Calculated properties

crystal, case, method, remark, result
gaseous Ir(C2H4)2, name: bis(ethylene)iridium, ωB97M-V without VV10//ωB97X-D3(BJ), not checked against measurements, rotationally averaged electronic polarisability in the static limit 13.6 Å³
surface reaction Ta(CH3)3Cl2(ads) + SiI3(ads) → Ta(CH3)3Cl(ads) + SiClI3(ads) on Si-terminated TaSi2(10-12), -, harmonic transition-state theory on r²SCAN+rVV10//rev-vdW-DF2, the same calculation in rev-vdW-DF2 missed its lab check on barriers, "log10 k_fwd (s⁻¹ per site, unit coverages) at 200 °C -8.1; log10 k_fwd (s⁻¹ per site, unit coverages) at 300 °C -4.4; log10 k_fwd (s⁻¹ per site, unit coverages) at 400 °C -1.7; log10 of the reverse reaction rate per site in s⁻¹ at unit coverages and 300 °C 3.7"